{"formula": "amorphous SnO₂ network", "case": "reaction Sn-O + NH3 → Sn-NH2 + H-O of one molecule with one Sn-O bond, at one 2.05 Å bond picked for a low transition state, with the attacked Sn bonded to 5 O, and the leaving O to 3 Sn at angles of 106° and 126° to the bond, at the transition state", "xc": "r2SCAN+rVV10", "remark": "a learned potential made the glass; other bonds change too; the attacked bond doesn't fully break", "Bader charge of the attacked Sn [e]": 2.49, "Bader charge of the leaving O [e]": -1.30, "Bader charge of the molecule's N [e]": -1.42, "Bader charge of the transferred H [e]": 0.63}